DFT results

Within DFT (r2SCAN), an In atom (neighbours O at 2.10, 2.17, 2.20, 2.23, 2.24 and 2.32 Å; nearest metal Zn at 2.96 Å; 2.81 Å from the defect) at interstitial H (charge +1; as a hydroxyl; nearest metals Zn at 2.4 Å, Zn at 2.5 Å, Ga at 2.6 Å, In at 2.8 Å and Zn at 2.8 Å) in melt-quenched amorphous InGaZnO4 (quench rate 270 K/ps) (remark: not checked against measurements; a learned potential made the glass; includes a lasting rearrangement of the glass; without the cell's charged background, about 0.2 eV higher per unit of positive charge; with the core hole its sign may differ) is found to have an initial-state In 1s core-level binding energy shift relative to the In average in the defect-free film of 0.19 eV and an initial-state In 1s core-level binding energy shift relative to the same atom in the defect-free structure of 0.28 eV.